{"formula": "trigonal Ge1 In1 Sb3 Te7", "sg": "P3m1, no. 156", "xc": "WC", "density of states within about 0.4 eV of the Fermi level [states/eV per atom]": 0.208}
{"formula": "monoclinic Cd1 H2 O4 Si1", "sg": "Pm, no. 6", "xc": "MACE-MPA-0 (machine-learned potential)", "volume [Å³ per atom]": 8.6}
{"formula": "cubic Ca1 H2", "sg": "Fm-3m, no. 225", "measured": "Ca1 H2 (orthorhombic, Pnma): formation enthalpy -188.7 kJ/mol, or -0.6519 eV/atom (298 K)", "xc": "DFT-PBEsol", "formation energy [eV per atom]": -0.58}
{"formula": "orthorhombic Hf1 O8 Ti3", "sg": "Cmmm, no. 65", "xc": "SevenNet-l3i5 (machine-learned potential)", "volume [Å³ per atom]": 9.8}
{"formula": "trigonal Ge1 O8 Si2 Ti1", "sg": "P3m1, no. 156", "case": "under 15 GPa", "xc": "DFT-r2SCAN", "change in volume [%]": -9.417}
{"formula": "rhombohedral Ba1 Br6 Cs4", "sg": "R-3c, no. 167", "case": "+1.2% uniaxial deformation along [11-20]", "xc": "DFT-r2SCAN", "mean electron effective mass [electron masses]": 0.40}
{"formula": "rhombohedral Ge1 Si7", "sg": "R3m, no. 160", "xc": "PET-OMAD-S (machine-learned potential)", "volume [Å³ per atom]": 20.3}
{"formula": "monoclinic Ge1 Mg1 O4 Sn2", "sg": "Cm, no. 8", "xc": "rev-vdW-DF2", "mean electron effective mass [electron masses]": 2.44}
{"formula": "hexagonal Mo3 N4 W1", "sg": "P-6m2, no. 187", "case": "-1.5% uniaxial deformation along [0001]", "xc": "DFT-PBE", "density of states within about 0.2 eV of the Fermi level [states/eV per atom]": 0.364}
{"formula": "orthorhombic Ag1 Eu1 Mg1", "sg": "Pnma, no. 62", "xc": "PBE+U", "net magnetic moment [μB per atom]": 2.42}
{"formula": "In1 N1", "measured": "band gap 0.7 eV (300 K, direct)", "xc": "DFT-HSE06", "calculated band gap [eV]": 0.56}
{"formula": "Ge2SSe", "case": "sheet, +2% uniaxial strain in its plane, at right angles to a shortest lattice vector", "xc": "HSE06@PBE", "calculated band gap [eV]": 1.42}
{"formula": "Ge4O5", "sg": "I4/m", "xc": "DFT-PBE", "density of states within about 0.2 eV of the Fermi level [states/eV per atom]": 0.229}
{"formula": "monoclinic Co2 Ge3 Ni2 Si1", "sg": "Pm, no. 6", "case": "+1.6% (001) biaxial strain, out-of-plane dimension fixed", "xc": "DFT-PBEsol", "density of states within about 0.2 eV of the Fermi level [states/eV per atom]": 0.391, "mean in-plane stress, positive in tension [GPa]": 6.181}
{"formula": "orthorhombic Ge1 S1 Se1 Sn1", "sg": "Pmc2₁, no. 26", "case": "+1% isotropic strain within the (001) plane", "xc": "optB88-vdW", "volume [Å³ per atom]": 26.6}
{"formula": "Hf3Si3N8", "sg": "Pm", "xc": "DFT-PBE", "density [g/cm³]": 6.382, "mean distance to the nearest neighbour [Å]": 1.828, "lattice constant a [Å]": 8.171, "lattice constant b [Å]": 3.170, "lattice constant c [Å]": 8.228, "β of the conventional cell [°]": 116.7}
{"formula": "1T-ZrSe₂", "sg": "P-3m1, no. 164", "case": "in the unit cell of SnSe₂", "xc": "optB88-vdW", "elastic constant C33 [GPa]": 40.01, "elastic constant C44 [GPa]": 14.13, "Poisson's ratio (Hill average)": 0.206}
{"formula": "rhombohedral As2 Ga4 In1 Sb3", "sg": "R3m, no. 160", "case": "+1% isotropic strain within the (0001) plane", "xc": "PET-OMat-S (machine-learned potential)", "volume [Å³ per atom]": 29.1}
{"formula": "Al1 B1 N2", "case": "sheet", "xc": "HSE06@PBE", "calculated band gap [eV]": 4.60}
{"formula": "rhombohedral Ag1 Al3 Cu1", "sg": "R3m, no. 160", "xc": "MACE-MPA-0 (machine-learned potential)", "lowest optical phonon at the zone centre (negative if imaginary) [cm⁻¹]": 67.28}
{"formula": "WMoN2", "sg": "Pmm2", "xc": "PET-OMAD-S (machine-learned potential)", "bulk modulus [GPa]": 342}
{"formula": "MgGa2As2", "sg": "R-3m", "xc": "DFT-r2SCAN", "density of states within about 0.2 eV of the Fermi level [states/eV per atom]": 0.075}
{"formula": "trigonal Re1 S3 Se1 Ta1", "sg": "P3m1, no. 156", "xc": "DFT (LDA)", "volume [Å³ per atom]": 17.8}
{"formula": "rhombohedral Al1 Ga1 In1 O6 Y1", "sg": "R3, no. 146", "case": "+0.5% isotropic strain within the (0001) plane", "xc": "DFT-PBEsol", "hole mass (harmonic mean over directions) [m_e]": 2.116, "energy relative to the unstrained cell [meV/atom]": 0.696, "mean in-plane stress, positive in tension [GPa]": 2.080}